Calculated properties

We ran DFT (PBEsol) on beta-sodium disulfide (-1.5% equibiaxial strain in (11-20)) and found that its electron effective mass is 0.53 m_e.
We ran SevenNet-0 (machine-learned potential) on ordered W<sub>0.125</sub>Mo<sub>0.875</sub>N [Cm, no. 8] and found that its formation energy is -0.5 eV/atom.
We ran DFT (PBE) on Na3OI [Pm-3m] (remark: without LO-TO splitting) and found that its highest zone-center phonon is 293 cm-1.
We ran PBE+U on Li<sub>4</sub>Co<sub>3</sub>Sn<sub>5</sub>O<sub>16</sub> [Cm, no. 8] and found that its volume is 12 Å³/atom.
When a nanosheet of ordered In<sub>0.5</sub>Ga<sub>0.5</sub>S<sub>0.25</sub>Se<sub>0.75</sub> (biaxial in-plane strain ε = +0.75%) is calculated with DFT (PBEsol) (remark: doubtful), the hole mass (harmonic mean over directions) is 2.925 m_e.
We ran PET-MAD-S 1.6 (machine-learned potential) on Mg<sub>10</sub>TlIn [C2, no. 5] (-2.4% equibiaxial strain in (001)) and found that its volume is 22 Å³/atom.
We ran DFT (PBEsol) on cesium silver indium chloride double perovskite (remark: doubtful) and found that its static dielectric constant is 10.
We ran PBE+D3(BJ) on β-gallium selenide (+1.6% equibiaxial strain in (0001)) and found that its strain normal to the (0001) plane is -0.818 %.
We ran DFT (PBEsol) on TiMo<sub>2</sub>N<sub>3</sub> [P-6m2, no. 187] and found that its density of states within about 0.4 eV of the Fermi level is 0.444 states/eV per atom.
When ZnHfSi<sub>2</sub>O<sub>7</sub> [C2, no. 5] is calculated with DFT-LDA (remark: doubtful: it includes the strain energy of another functional's geometry), the formation energy is -3.1 eV/atom.
We ran DFT (PBEsol) on ordered Hf<sub>0.5</sub>Zr<sub>0.5</sub>O<sub>2</sub> [Cmmm, no. 65] and found that its computed smallest direct gap is 3.647 eV.
When InGaNAs [Pm, no. 6] is calculated with DFT (PBE), the lattice constant a is 6.595 Å, the lattice constant b is 3.761 Å, the lattice constant c is 12.82 Å, the density is 5.802 g/cm³, the mean distance to the nearest neighbour is 2.186 Å and the β of the conventional cell is 100.2 °.